formula, symmetry, functional, DOS(E_F) (with SOC) [per eV per atom]
hexagonal CaNb₆Sn₆, P6/mmm, r2SCAN, 0.38